First-principles data

Compound; Symmetry; Case; Functional; Surface energy [J/m²]
Ga2TeSe2(110) surface; I41md, #109; top layer a half layer of Se, then Ga; r²SCAN+rVV10; 0.54